AlCsP₄Si₃ (P2₁/m)
functional: G0W0 from r2SCAN
one-shot GW band gap: 2.44 eV

monoclinic zinc metasilicate pyroxene(010) surface
functional: r²SCAN
adsorption energy of H₂O at a cation site: -0.96 eV
adsorption energy of NH₃ at a cation site: -1.11 eV
E_ads(H₂O) − E_ads(NH₃) on a metal or metalloid ion: 0.15 eV

As₃Sc₄Se (I4/mmm)
functional: r²SCAN
net magnetic moment μ: 0.00 μ_B/atom

HRb₃Te (Pm3̄m)
functional: HSE
calculated electronic band gap: 3.56 eV

AsGeHgMgP₃Si (P1)
functional: r2SCAN+rVV10
bulk modulus B: 76 GPa

N₄ThY₃ (Pm3̄m)
functional: r²SCAN
D_calc: 7.47 g/cm3
E_compound − E_competing phases: 13 meV atom⁻¹
cohesive energy of the solid: 6.58 eV/atom
D(E_F): 0.17 per eV per atom

Ge₈MoSbSi₇Sn₁₅ (P1)
functional: r²SCAN
maximum atomic magnetic moment μ_max: 2.04 Bohr magnetons
saturation magnetisation μ_0M_s: 0.00 T
abs(P(E_F)): 0.00 %
energy of the lowest non-ferromagnetic order relative to the ferromagnetic state: -9.6 meV per magnetic atom

V2AlC MAX phase (P63/mmc), neutral C vacancy, C-rich
functional: r²SCAN
E_f: 2.54 eV

MnSb₅Zr₁₀ (I422)
functional: r²SCAN
net magnetic moment μ: 0.00 μ_B/atom

AlGa₂P₃ (P3m1)
functional: HSE
calculated smallest direct gap: 2.83 eV

KSe₈Zr₆ (P3̄)
functional: r²SCAN
modulus of elasticity in shear: 35 GPa
E: 90 GPa

O₁₂Pb₃Sc₄ (P1̄)
functional: r²SCAN
net magnetic moment μ: 0.00 μ_B/atom

As₄BaSc₈Se₆ (Cmcm)
functional: r²SCAN
average volume per atom: 22.4 Å³/atom

LiNa₃Nb₄O₁₂ (R3̄)
functional: GGA-PBEsol
bulk modulus B: 80 GPa

Ge₂O₆Sn (P4₂/mnm)
functional: r²SCAN
D_calc: 6.49 g/cm3
E_compound − E_competing phases: 35 meV atom⁻¹
cohesive energy of the solid: 4.88 eV/atom

HfV₂ (P6₃/mmc)
functional: r²SCAN
remark: the magnetic order is undecided
net magnetic moment μ: 0.00 μ_B/atom